First-principles data

Task: estimate the ωB97M-V/SMD//B3LYP-D4 result for the third transition state in the aqueous cleavage of the Si-P bond of SiH2(OH)-PH2 (a cluster model of phosphorus-doped silicon) by F⁻ (3 further explicit waters, etchant at 1 mol/L, associative path; at this point: H transfer).
Answer: IAO net charge q(Si) of the central atom 1.42 e and intrinsic atomic orbital (IAO) charge of the departing phosphorus -0.45 e

Q: What does ωB97M-V/SMD//B3LYP-D4 give for the second intermediate in the aqueous cleavage of the Si-H bond of Si(SiH3)(OH)2-H (a cluster model of silicon) by F⁻ (3 further explicit waters, etchant at 1 mol/L, associative path; at this point: with the bond broken and a new group on the center)?
A: The IAO net charge q(Si) of the central atom is 1.61 e, the intrinsic atomic orbital (IAO) charge of the departing hydrogen is -0.60 e and the new-bond Si–F Wiberg index is 0.61.

Q: What does ωB97M-V/SMD//B3LYP-D4 give for the second intermediate in the aqueous cleavage of the Si-Si bond of Si(SiH3)(OH)F-SiH3 (a cluster model of silicon) by OH⁻ (3 further explicit waters, etchant at 1 mol/L, associative path; at this point: with the bond broken and a new group on the center)?
A: The IAO net charge q(Si) of the central atom is 1.59 e and the intrinsic atomic orbital (IAO) charge of the departing silicon is -0.24 e.

Q: What does ωB97M-V/SMD//B3LYP-D4 give for the third transition state in the aqueous cleavage of the Si-Si bond of Si(SiH3)2(OH)-SiH3 (a cluster model of silicon) by HF2⁻ (2 further explicit waters, etchant at 1 mol/L, associative path; at this point: H transfer)?
A: The IAO net charge q(Si) of the central atom is 1.11 e and the intrinsic atomic orbital (IAO) charge of the departing silicon is -0.08 e.